DFT results

r2SCAN meta-GGA run on orthorhombic SrHo2O4 (Pnma, No. 62) finished: n(Ho 5d) per atom summed over filled states = 1.3, centre of gravity of the occupied Ho 5d states with respect to the top of the valence band = -2.06 eV, n(O 2p) per atom summed over filled states = 5.0, centre of gravity of the occupied O 2p states with respect to the top of the valence band = -1.44 eV
r2SCAN meta-GGA run on monoclinic La8Co3Rh2 (C2/m, No. 12) finished: n(La 5d) per atom summed over filled states = 2.2, barycentre of the filled part of the La 5d band referenced to the Fermi energy = -1.83 eV, n(La 4f) per atom summed over filled states = 0.2, barycentre of the filled part of the La 4f band referenced to the Fermi energy = -1.64 eV, n(Co 3d) per atom summed over filled states = 8.0, barycentre of the filled part of the Co 3d band referenced to the Fermi energy = -1.53 eV
r2SCAN meta-GGA run on monoclinic Y3Pd3Ga8 (C2/m, No. 12) finished: n(Y 4d) per atom summed over filled states = 2.1, barycentre of the filled part of the Y 4d band referenced to the Fermi energy = -2.71 eV, n(Pd 4d) per atom summed over filled states = 9.2, barycentre of the filled part of the Pd 4d band referenced to the Fermi energy = -3.70 eV, n(Ga 4s) per atom summed over filled states = 1.0, barycentre of the filled part of the Ga 4s band referenced to the Fermi energy = -6.82 eV
r2SCAN+rVV10 run on monoclinic SrAg3Bi2 (C2/m, No. 12) finished: n(Ag 4d) per atom summed over filled states = 9.9, barycentre of the filled part of the Ag 4d band referenced to the Fermi energy = -4.98 eV, n(Bi 6s) per atom summed over filled states = 1.9, barycentre of the filled part of the Bi 6s band referenced to the Fermi energy = -11.23 eV, n(Bi 6p) per atom summed over filled states = 4.1, barycentre of the filled part of the Bi 6p band referenced to the Fermi energy = -2.77 eV
r2SCAN+U run on monoclinic MnPdRuO6 (C2/c, No. 15) finished: n(O 2p) per atom summed over filled states = 4.8, centre of gravity of the occupied O 2p states with respect to the top of the valence band = -3.71 eV
r2SCAN meta-GGA run on tetragonal ScCuIn5 (P4/mmm, No. 123) finished: n(Sc 3d) per atom summed over filled states = 2.0, barycentre of the filled part of the Sc 3d band referenced to the Fermi energy = -1.92 eV, n(Cu 3d) per atom summed over filled states = 9.7, barycentre of the filled part of the Cu 3d band referenced to the Fermi energy = -3.72 eV, n(In 5s) per atom summed over filled states = 1.1, barycentre of the filled part of the In 5s band referenced to the Fermi energy = -5.80 eV
r2SCAN meta-GGA run on orthorhombic La2Pt6SiSb (Pmmn, No. 59) finished: n(Si 3p) per atom summed over filled states = 2.8, barycentre of the filled part of the Si 3p band referenced to the Fermi energy = -4.41 eV, n(Sb 5s) per atom summed over filled states = 1.5, barycentre of the filled part of the Sb 5s band referenced to the Fermi energy = -10.36 eV, n(Sb 5p) per atom summed over filled states = 3.4, barycentre of the filled part of the Sb 5p band referenced to the Fermi energy = -4.05 eV
r2SCAN meta-GGA run on ErGa2 (P6/mmm) finished: n(Er 5d) per atom summed over filled states = 2.0, barycentre of the filled part of the Er 5d band referenced to the Fermi energy = -2.21 eV, n(Ga 4s) per atom summed over filled states = 0.9, barycentre of the filled part of the Ga 4s band referenced to the Fermi energy = -7.41 eV, n(Ga 4p) per atom summed over filled states = 2.4, barycentre of the filled part of the Ga 4p band referenced to the Fermi energy = -3.02 eV
r2SCAN meta-GGA run on Sc4Pt2AgAu (R-3m) finished: n(Sc 3d) per atom summed over filled states = 1.8, barycentre of the filled part of the Sc 3d band referenced to the Fermi energy = -2.59 eV, n(Pt 5d) per atom summed over filled states = 9.0, barycentre of the filled part of the Pt 5d band referenced to the Fermi energy = -3.65 eV, n(Ag 4d) per atom summed over filled states = 9.7, barycentre of the filled part of the Ag 4d band referenced to the Fermi energy = -5.63 eV
r2SCAN meta-GGA run on hexagonal Hf6RhTe2 (P-62m, No. 189) finished: n(Hf 5d) per atom summed over filled states = 3.2, barycentre of the filled part of the Hf 5d band referenced to the Fermi energy = -2.33 eV, n(Rh 4d) per atom summed over filled states = 8.2, barycentre of the filled part of the Rh 4d band referenced to the Fermi energy = -3.63 eV, n(Te 5s) per atom summed over filled states = 1.5, barycentre of the filled part of the Te 5s band referenced to the Fermi energy = -13.62 eV
r2SCAN+rVV10 run on monoclinic Ag2In2SiSe6 (Cc, No. 9) finished: n(Se 4p) per atom summed over filled states = 4.6, centre of gravity of the occupied Se 4p states with respect to the top of the valence band = -2.70 eV
r2SCAN+U run on CeIn2GaCl6 (P21/c) finished: n(Ce 5d) per atom summed over filled states = 1.5, n(Ce 4f) per atom summed over filled states = 1.2, centre of gravity of the occupied Ce 4f states with respect to the top of the valence band = -0.18 eV, n(In 5s) per atom summed over filled states = 1.9, centre of gravity of the occupied In 5s states with respect to the top of the valence band = -2.44 eV, n(In 5p) per atom summed over filled states = 0.7
r2SCAN+rVV10 run on rhombohedral KLaTe2 (R-3m, No. 166) finished: n(K 3p) per atom summed over filled states = 6.0, centre of gravity of the occupied K 3p states with respect to the top of the valence band = -13.35 eV, n(La 5d) per atom summed over filled states = 1.8, n(La 4f) per atom summed over filled states = 0.2, centre of gravity of the occupied La 4f states with respect to the top of the valence band = -0.69 eV, n(Te 5s) per atom summed over filled states = 1.7
r2SCAN+rVV10 run on monoclinic Tl4BiCl7 (C2/m, No. 12) finished: n(Tl 6s) per atom summed over filled states = 1.9, centre of gravity of the occupied Tl 6s states with respect to the top of the valence band = -3.27 eV, n(Tl 6p) per atom summed over filled states = 0.8, n(Bi 6s) per atom summed over filled states = 2.0, centre of gravity of the occupied Bi 6s states with respect to the top of the valence band = -9.45 eV, n(Bi 6p) per atom summed over filled states = 1.8
r2SCAN+rVV10 run on trigonal Mg3Ge2O5(OH)4 (P31m, No. 157) finished: n(Ge 4s) per atom summed over filled states = 0.5, centre of gravity of the occupied Ge 4s states with respect to the top of the valence band = -7.85 eV, n(Ge 4p) per atom summed over filled states = 1.0, centre of gravity of the occupied Ge 4p states with respect to the top of the valence band = -4.65 eV, n(O 2p) per atom summed over filled states = 5.2, centre of gravity of the occupied O 2p states with respect to the top of the valence band = -2.53 eV
r2SCAN meta-GGA run on orthorhombic TiCu5 (Cmmm, No. 65) finished: n(Ti 3d) per atom summed over filled states = 3.0, barycentre of the filled part of the Ti 3d band referenced to the Fermi energy = -2.29 eV, n(Cu 3d) per atom summed over filled states = 9.7, barycentre of the filled part of the Cu 3d band referenced to the Fermi energy = -3.32 eV